compound; space group; system; theory; d_min(Ag–Ag) [Å]
Sr2Cu7AgAs4; No. 12; close pair; r2SCAN; 2.775